Simulation summary

compound  space group  system  theory  result  observed
Nb4NiGa  P4/mcc  -  r²SCAN  average net Bader charge per Nb atom 0.58 e; average net Bader charge per Ni atom -1.28 e; average net Bader charge per Ga atom -1.03 e  -
CoLaB₅O₁₀  No. 14  -  r²SCAN+U  net magnetization 0.18 Bohr magnetons per atom  -
Fe2P2O7  P-1  -  r²SCAN+U shifted to the HSE06 gap  refractive index in the long-wavelength limit 1.72; optical dielectric constant 2.98; refractive index at 589 nm 1.74; long-wavelength Δn 0.029; birefringence (λ = 589 nm) 0.032; Abbe's number 55  -
Nd2Mo4O15  P-1  -  r²SCAN  Nd 5d PDOS per atom integrated over occupied states 1.1; barycentre of the filled part of the Nd 5d band referenced to the valence band edge Ev -2.87 eV; Mo 4d PDOS per atom integrated over occupied states 3.4; barycentre of the filled part of the Mo 4d band referenced to the valence band edge Ev -3.72 eV; O 2p PDOS per atom integrated over occupied states 4.7; barycentre of the filled part of the O 2p band referenced to the valence band edge Ev -2.01 eV  -
C₆H₁₂BO₄N₂Br  No. 1  -  r²SCAN+rVV10  splitting of the top two valence bands 0.03 eV  -
Ba3PdAg  Cmcm  -  r²SCAN  interband imaginary permittivity ε″ at 0.5 eV 46; interband imaginary permittivity ε″ at 0.75 eV 29; interband imaginary permittivity ε″ at 1 eV 23; interband imaginary permittivity ε″ at 1.25 eV 19; interband imaginary permittivity ε″ at 1.5 eV 14; interband imaginary permittivity ε″ at 2 eV 8.4  -
NdB₄  No. 127  -  r²SCAN  Nd 5d PDOS at EF (states/eV/Nd atom) 0.21; B 2p PDOS at EF (states/eV/B atom) 0.054  -
hexagonal ErH₃  -  -  r²SCAN  rigidity modulus 62.6 GPa; Young modulus 152 GPa; Poisson's ratio σ 0.21; crystallographic density Dx 7.80 g/cm³; incompressibility K 87.7 GPa; AU 0.49  ErH3 (hexagonal (hcp metal sublattice), P-3c1): bulk modulus = 70 GPa (pressure derivative fixed at 4, equation of state fit); ErH3 (hexagonal, P-3c1): density = 7.6 g/cm³ (approximate)
MoTa₁₂O₃₃  No. 5  -  r²SCAN  principal EFG component Vzz at the Mo site 7.40 ×10²¹ V/m²; Mo quadrupolar asymmetry parameter ηQ 0.21; magnitude of the Mo quadrupole coupling constant 3.94 MHz; highest ν_NQR(Mo) 1.17 MHz  -
Pu₂BaRb₃O₉  No. 8  -  r²SCAN+U  absolute difference between majority- and minority-spin VBM energies 0.69 eV; conduction band edge splitting ΔEc between spin channels 0.09 eV  -
RuZrSc  No. 12  99Ru Mössbauer parameters  r²SCAN  Ru Mössbauer isomer shift with respect to ruthenium metal 0.29 mm/s; e²qQ for Ru -1.19 mm/s; principal EFG component Vzz at the Ru site -15.4 ×10²¹ V/m²; Ru quadrupolar asymmetry parameter ηQ 0.64  -
AlRhVHf  No. 216  -  r²SCAN  Hf 5d PDOS per atom integrated over occupied states 3.1; barycentre of the filled part of the Hf 5d band referenced to the valence band edge Ev -2.70 eV; V 3d PDOS per atom integrated over occupied states 3.9; barycentre of the filled part of the V 3d band referenced to the valence band edge Ev -1.76 eV; Rh 4d PDOS per atom integrated over occupied states 8.3; barycentre of the filled part of the Rh 4d band referenced to the valence band edge Ev -3.26 eV  -